## loss of one H atom from adsorbed CH2OH to the Ru(0001) surface, leaving CHOH* and H*
RPBE//rev-vdW-DF2 results
transition-state energy relative to the adsorbed reactant: 0.31 eV

## loss of one O atom from adsorbed CCHCHCO to the Rh(211) surface, leaving CCHCHC* and O*
RPBE//rev-vdW-DF2 results
transition-state energy relative to the adsorbed reactant: 1.14 eV

## the reaction MoO2* → MoO* + O* on Mo(110)
RPBE//rev-vdW-DF2 results
remark: the saddle has no imaginary mode on a rigid slab; an earlier saddle may be higher
transition-state energy relative to the adsorbed reactant: 0.07 eV

## the reaction Ir(CH2CHCH2)3* → Ir(CH2CHCH2)2* + CH2CHCH2* on Ir(111)
RPBE//rev-vdW-DF2 results
remark: only an estimate, as no saddle converged; the reactant is unbound in this method, so this means little
transition-state energy relative to the adsorbed reactant: 0.98 eV